formula	space group	functional	result
La5AgBi3	P63/mcm	r2SCAN+rVV10	density of states at the Fermi level with spin-orbit coupling 0.93 per eV per atom
Ca₃Pt₂Al₂	No. 57	r²SCAN	density of states at the Fermi level with spin-orbit coupling 0.43 per eV per atom; cohesive energy with SOC 4.27 eV/atom
Ag₂CuAuO₄	No. 71	r2SCAN+rVV10	density of states at the Fermi level with spin-orbit coupling 0.09 per eV per atom
TiIrZn	No. 63	r²SCAN	density of states at the Fermi level with spin-orbit coupling 0.40 per eV per atom; cohesive energy with SOC 4.86 eV/atom
Hf₃NbSn₂C₂	No. 156	r²SCAN	density of states at the Fermi level with spin-orbit coupling 0.45 per eV per atom
TaW₂Mo	No. 47	r²SCAN	density of states at the Fermi level with spin-orbit coupling 0.38 per eV per atom
Mg₄RhPtSi₂	No. 187	r²SCAN	density of states at the Fermi level with spin-orbit coupling 0.16 per eV per atom; cohesive energy with SOC 3.96 eV/atom
Y2PtZn	Amm2	r²SCAN	density of states at the Fermi level with spin-orbit coupling 0.76 per eV per atom; cohesive energy with SOC 4.56 eV/atom
TaNbB₃	No. 63	r²SCAN	density of states at the Fermi level with spin-orbit coupling 0.26 per eV per atom; cohesive energy with SOC 7.31 eV/atom
In₄I₃Cl₂	No. 12	r2SCAN+rVV10	density of states at the Fermi level with spin-orbit coupling 0.35 per eV per atom
Ni12InSn3	P4/mmm	r²SCAN	density of states at the Fermi level with spin-orbit coupling 0.62 per eV per atom
Sr₃Pt₃Cu	No. 12	r²SCAN	density of states at the Fermi level with spin-orbit coupling 0.28 per eV per atom
Pa₂SbN₂	No. 139	r²SCAN	density of states at the Fermi level with spin-orbit coupling 0.22 per eV per atom
Ba2Pt2Al	C2/c	r²SCAN	density of states at the Fermi level with spin-orbit coupling 0.22 per eV per atom
HfNbGe	No. 139	r²SCAN	density of states at the Fermi level with spin-orbit coupling 0.45 per eV per atom
Ra₂CaPaO₆	No. 12	r²SCAN	density of states at the Fermi level with spin-orbit coupling 0.74 per eV per atom
Hf₂Fe₂Zn	No. 71	r²SCAN	density of states at the Fermi level with spin-orbit coupling 0.78 per eV per atom; cohesive energy with SOC 4.62 eV/atom
Na3Ag2Sn4	C2/m	r²SCAN	density of states at the Fermi level with spin-orbit coupling 0.18 per eV per atom
Ba₂CaIn₃Sn₄	No. 115	r²SCAN	density of states at the Fermi level with spin-orbit coupling 0.49 per eV per atom
Y₂Ir₃CuGe₄	No. 115	r²SCAN	density of states at the Fermi level with spin-orbit coupling 0.44 per eV per atom
PtSnBi₃	No. 12	r2SCAN+rVV10	density of states at the Fermi level with spin-orbit coupling 0.37 per eV per atom
AgSb₂	No. 164	r2SCAN+rVV10	density of states at the Fermi level with spin-orbit coupling 0.40 per eV per atom
Zr₂Co₃Sn₂	No. 160	r²SCAN	density of states at the Fermi level with spin-orbit coupling 0.62 per eV per atom
Sc₄Pt₂Ag	No. 166	r²SCAN	density of states at the Fermi level with spin-orbit coupling 0.71 per eV per atom
MgRhCuAu	F-43m	r²SCAN	density of states at the Fermi level with spin-orbit coupling 0.23 per eV per atom
Hf₃Mn₈Al	No. 156	r²SCAN	density of states at the Fermi level with spin-orbit coupling 0.63 per eV per atom; cohesive energy with SOC 4.13 eV/atom
Sr2LaSnSe5	Cmc21	r2SCAN+rVV10	density of states at the Fermi level with spin-orbit coupling 0.22 per eV per atom
Cr2IrC	R3m	r²SCAN	density of states at the Fermi level with spin-orbit coupling 0.69 per eV per atom; cohesive energy with SOC 5.32 eV/atom
Sc₂CoAu	No. 123	r²SCAN	density of states at the Fermi level with spin-orbit coupling 0.40 per eV per atom
Ca₃PdGa₃Sn₂	No. 189	r²SCAN	density of states at the Fermi level with spin-orbit coupling 0.30 per eV per atom
Ba2Ag4Sn3Ge	P-4m2	r²SCAN	density of states at the Fermi level with spin-orbit coupling 0.45 per eV per atom
Ir₂O₂F₃	No. 15	r²SCAN	density of states at the Fermi level with spin-orbit coupling 0.48 per eV per atom; cohesive energy with SOC 4.34 eV/atom